Simulation summary

Q: What does Meep, on r2SCAN give for LiTi4O8 in F-43m?
A: The extinction ratio of the wire grid at 248 nm is 14.8 dB and the wire grid polarizer transmission (248 nm) is 58 %.

Task: estimate the Meep, on r2SCAN result for AgTi<sub>3</sub>Se<sub>6</sub> in R-3.
Answer: extinction ratio of the wire grid at 248 nm 24.1 dB and wire grid polarizer transmission (248 nm) 44 %

Q: What does Meep, on r2SCAN+U with the gap of HSE06 give for Mn<sub>2</sub>VO<sub>5</sub> in C2/c?
A: The extinction ratio of the wire grid at 248 nm is 24.3 dB and the wire grid polarizer transmission (248 nm) is 49 %.

Q: What does Meep, on r2SCAN with the gap of G0W0 from r2SCAN give for CuMgVO<sub>4</sub> in Cmcm (gap: G0W0, wavelength: 248, period: 100, width: 30, height: 150)?
A: The extinction ratio of the wire grid at 248 nm is 8.1 dB and the wire grid polarizer transmission (248 nm) is 61 %.

Task: estimate the Meep, on r2SCAN result for PaCu<sub>4</sub>Al<sub>2</sub> in I4/mmm.
Answer: extinction ratio of the wire grid at 248 nm 28.2 dB and wire grid polarizer transmission (248 nm) 52 %

Q: What does Meep, on r2SCAN give for Mn<sub>5</sub>Ga in Cmmm?
A: The extinction ratio of the wire grid at 248 nm is 29.5 dB and the wire grid polarizer transmission (248 nm) is 48 %.

Q: What does Meep, on r2SCAN+U with the gap of HSE06 give for ScV<sub>2</sub>O<sub>6</sub> in Cm?
A: The extinction ratio of the wire grid at 248 nm is 28.5 dB and the wire grid polarizer transmission (248 nm) is 43 %.

Task: estimate the Meep, on r2SCAN result for Fe<sub>5</sub>Si<sub>2</sub>B in I4/mcm.
Answer: extinction ratio of the wire grid at 248 nm 33.6 dB and wire grid polarizer transmission (248 nm) 44 %